Simulation summary

| Compound | Symmetry | Method | Result |
|---|---|---|---|
| rhombohedral NaSbTe2 | #166 | r2SCAN+rVV10 | hole eff. mass (ab plane) 0.47 mₑ; hole eff. mass (c direction) 1.8 mₑ |
| HfTi2Pd | P4mm | DFT-r2SCAN | unscreened Drude plasma energy 4.02 eV; minimum unscreened ħω_p over polarizations 2.77 eV; energy of the lowest plasmon mode 13.38 eV; LSPR quality factor −ε′/ε″ (λ = 633 nm) 0.41; fraction of incident sunlight absorbed by an opaque specimen 38 %; luminous transmittance T_lum for a 10 nm thin film 27 % |
| orthorhombic KNbWO6 | #46 | DFT-r2SCAN | principal component of the electric field gradient at the potassium site 2.21 ×10²¹ V/m²; η of the EFG at K 0.34; modulus of the potassium nuclear quadrupole coupling e²Qq/h 3.23 MHz; highest zero-field quadrupole resonance frequency of the K nuclei 1.65 MHz; principal component of the electric field gradient at the niobium site -4.74 ×10²¹ V/m²; η of the EFG at Nb 0.75 |
| tetragonal Ag2ScAlTe4 | #82 | r2SCAN+rVV10 | V/N 31.8 Å³/atom |